DFT results

r2SCAN+rVV10 on rescaled PBEsol geometries run on cubic aluminum [Fm-3m], Cl adatom on the (111) surface, unreconstructed, with the B step (close-packed, with a triangular microfacet), on the vicinal (332) surface with terraces 13.1 Å wide, one Cl per 8.5 Å of step (remark: this method missed its lab check) finished: binding energy to the step (from its best terrace site to its best step site, positive if it gathers at steps) = 0.39 eV, change in the step energy per length (on moving the Cl from the terrace to the step) = -46 meV/Å, log10 of the ratio of its best step site's occupancy to its best terrace site's (dilute Boltzmann estimate at 25 °C) = 6.6, log10 of the ratio of its best step site's occupancy to its best terrace site's (dilute Boltzmann estimate at 200 °C) = 4.2, log10 of the ratio of its best step site's occupancy to its best terrace site's (dilute Boltzmann estimate at 400 °C) = 2.9